DFT results

compound & symmetry & system & functional & remark & result \\
\hline
α-Al$_2$O$_3$ & - & Na-for-Al substitution (Na$_\text{Al}$), spin state with total moment 2 μB for defect charge +2 and 3 μB for defect charge +1, metastable form of the defect at charge +1 & hybrid DFT (HSE06) & the spin is unsure; a lower electronic state was found; such energies were too low in their lab check & vertical emission energy for recombination of a conduction band electron with the defect in charge state +2 2.78 eV; vertical excitation energy from the VBM to the defect level, initial charge state +2 5.34 eV \\
wurtzite GaN & P63mc & As on N's site next to interstitial N, net spin 0 μB at charge +1 and 1 μB at charge 0, in a metastable form at charge +1 & hybrid DFT (HSE06) & the pair isn't bound at some charges; such energies were too low in their lab check & vertical emission energy for recombination of a conduction band electron with the defect in charge state +1 1.23 eV; vertical optical transition energy for electron ionization at q = 0 2.18 eV; vertical transition energy for radiative hole capture, initial charge state 0 1.03 eV; vertical excitation energy from the VBM to the defect level, initial charge state +1 1.98 eV \\
monoclinic HfO2 & P21/c & La on Hf's site next to interstitial Cu, net spin 1 μB at charge +1 and 0 μB at charge 0 & DFT (r2SCAN) & the host also self-traps holes; such energies were too low in their lab check & vertical transition energy for radiative hole capture, initial charge state 0 0.31 eV; vertical excitation energy from the VBM to the defect level, initial charge state +1 3.22 eV \\
rutile SnO$_2$ & - & Mg-for-Sn substitution (Mg$_\text{Sn}$), M$_{tot}$ = 3 μ_B at q = +1, M$_{tot}$ = 2 μ_B at q = 0 & HISS & the same atoms are lower as another defect; the spin is unsure; such values missed their lab check & vertical emission energy for recombination of a conduction band electron with the defect in charge state +1 1.58 eV; vertical excitation energy from the VBM to the defect level, initial charge state +1 2.47 eV \\
α-quartz SiO$_2$ & - & As–C defect pair (As$_\text{Si}$–C$_\text{O}$), M$_{tot}$ = 0 μ_B at q = +1, M$_{tot}$ = 1 μ_B at q = 0 & HISS & it has rearranged away from the named sites; the same atoms are lower as another defect; such values missed their lab check & vertical emission energy for recombination of a conduction band electron with the defect in charge state +1 3.86 eV; vertical optical transition energy for electron ionization at q = 0 6.88 eV; vertical transition energy for radiative hole capture, initial charge state 0 2.10 eV; vertical excitation energy from the VBM to the defect level, initial charge state +1 5.11 eV \\
diamond (C) & - & Ge–Mg defect pair (Ge$_\text{C}$–Mg$_\text{C}$), M$_{tot}$ = 1 μ_B at q = +1, M$_{tot}$ = 0 μ_B at q = 0 & DD-r2SCAN & it has rearranged away from the named sites; such values missed their lab check & vertical emission energy for recombination of a conduction band electron with the defect in charge state +1 4.74 eV; vertical optical transition energy for electron ionization at q = 0 5.11 eV; vertical transition energy for radiative hole capture, initial charge state 0 0.48 eV; vertical excitation energy from the VBM to the defect level, initial charge state +1 0.85 eV \\
4H-SiC & P6$_3$mc, No. 186 & Al–vacancy defect pair (Al$_\text{Si}$–V$_\text{Si}$), hk configuration on Si sites, total magnetic moment 2 μ_B for q = -1 and 3 μ_B for q = -2 & hybrid DFT (HSE06) & the same atoms are lower as another defect; the spin is unsure; may be a broken-symmetry spin state; the pair isn't bound at some charges; such energies were too low in their lab check & vertical emission energy for recombination of a conduction band electron with the defect in charge state -1 1.21 eV; vertical optical transition energy for electron ionization at q = -2 1.68 eV; vertical transition energy for radiative hole capture, initial charge state -2 1.46 eV; vertical excitation energy from the VBM to the defect level, initial charge state -1 1.93 eV \\
InGaZnO$_4$ & P2/m, No. 10 & F–F defect pair (F$_\text{O}$–F$_\text{i}$), cations ordered, O site, first shell of 2 Ga + 2 Zn with mean distance 1.99 Å, m$_{tot}$ = 2 μB at q = +2 and 1 μB at q = +1, metastable (not lowest-energy) state at q = +1 & DD-r2SCAN & such values missed their lab check & vertical emission energy for recombination of a conduction band electron with the defect in charge state +2 1.98 eV; vertical excitation energy from the VBM to the defect level, initial charge state +2 2.10 eV \\
anatase (TiO$_2$) & - & Cr-for-Ti substitution (Cr$_\text{Ti}$), M$_{tot}$ = 2 μ_B at q = 0, M$_{tot}$ = 3 μ_B at q = -1 & DFT (r2SCAN) & the host also self-traps holes; such energies were too low in their lab check & vertical transition energy for radiative hole capture, initial charge state -1 0.59 eV; vertical excitation energy from the VBM to the defect level, initial charge state 0 2.41 eV \\
rock salt MgO & - & Nb-for-Mg substitution (Nb$_\text{Mg}$), M$_{tot}$ = 1 μ_B at q = +2, M$_{tot}$ = 2 μ_B at q = +1 & DFT (r2SCAN) & such energies were too low in their lab check & vertical emission energy for recombination of a conduction band electron with the defect in charge state +2 1.56 eV; vertical optical transition energy for electron ionization at q = +1 4.00 eV; vertical transition energy for radiative hole capture, initial charge state +1 1.69 eV; vertical excitation energy from the VBM to the defect level, initial charge state +2 4.14 eV \\
beta-Ga$_2$O$_3$ & C2/m, No. 12 & Zr–vacancy defect pair (Zr$_\text{Ga}$–V$_\text{O}$), on the 6-fold O-coordinated Ga site (mean Ga–O 2.00 Å) and the 4-fold Ga-coordinated O site (mean O–Ga 2.01 Å), magnetic moment 1 μB in the +2 charge state and 0 μB in the +1 state, metastable configuration for charges +2 and +1 & hybrid DFT (HSE06) & one charge is never the lowest (negative U); the pair isn't bound at some charges; such energies were too low in their lab check & vertical emission energy for recombination of a conduction band electron with the defect in charge state +2 0.68 eV; vertical optical transition energy for electron ionization at q = +1 3.11 eV \\
c-Si & - & B–Pt defect pair (B$_\text{Si}$–Pt$_\text{Si}$), M$_{tot}$ = 1 μ_B at q = 0, M$_{tot}$ = 0 μ_B at q = -1 & hybrid DFT (HSE06) & such energies were too low in their lab check & vertical emission energy for recombination of a conduction band electron with the defect in charge state 0 0.34 eV; vertical optical transition energy for electron ionization at q = -1 0.52 eV; vertical transition energy for radiative hole capture, initial charge state -1 0.62 eV; vertical excitation energy from the VBM to the defect level, initial charge state 0 0.80 eV \\